First-principles data

1. Cu3Mg3P4 in P-43m, no. 215: PBE D(E) averaged from about 0.2 eV below to about 0.2 eV above EF 0.517 states/eV per atom
2. bcc Fe in Im-3m: LDA D(E) averaged from about 0.2 eV below to about 0.2 eV above EF 0.989 states/eV per atom, average Fermi velocity 4.252 10⁵ m/s, spin polarization near the Fermi level 35.66 %, GH 118.6 GPa, VRH Young's modulus 307.6 GPa, C11 357.4 GPa [experimental value: shear modulus 82 GPa (polycrystal, electrolytic), Young's modulus 207 GPa (ingot iron), C11 230 GPa (bcc)]
3. K in Im-3m, no. 229: r2SCAN D(E) averaged from about 0.2 eV below to about 0.2 eV above EF 0.702 states/eV per atom, average Fermi velocity 8.991 10⁵ m/s, GH 1.27 GPa, VRH Young's modulus 3.39 GPa, C11 3.97 GPa, C12 3.20 GPa [experimental value: shear modulus 1.27 GPa (bcc, 90 K), Young's modulus 3.6 GPa (bcc), C11 3.7 GPa (300 K), C12 3.15 GPa (bcc, single crystal, 295 K, adiabatic)]
4. ordered HfSSe0.5Te0.5 in P3m1, no. 156: PBE D(E) averaged from about 0.2 eV below to about 0.2 eV above EF 0.309 states/eV per atom